At the DFT (PBEsol) level, Sr2Au2AsSb (P3m1) (on the lattice of Ca2Au2AsSb) shows a DOS near E<sub>F</sub> (about ±0.2 eV) of 0.052 states/eV per atom.